DFT results

We ran r2SCAN molecular dynamics on the recoil ejection of Ga from the surface of reconstructed, unterminated β-Ga2O3(010) slab (20.55 eV recoil of an Ga lying 0.29 Å below the topmost atom (4 Ga-O bonds to the surface) at 50° to the outward normal, random open azimuth, 1.37 nm² supercell, 0 K, one trajectory) and found that its maximum attractive force on the departing Ga atom is 3.51 eV/Å, its height gained by the gallium atom at the force maximum is 0.64 Å, its zenith angle of the direction of travel as the ejected Ga clears the surface is 63 degrees, its in-plane E_k of the Ga recoil as it escapes the surface is 6.80 eV, its E_kin of the slab at the instant the ejected Ga clears the surface is 1.19 eV and its maximum atomic displacement in the slab as the Ga atom clears the surface is 2.63 Å.